First-principles data

## NaLiMg2F6 [Amm2]
PBEsol results
average distance d_avg from Li to the 8 nearest atoms: 2.313 angstrom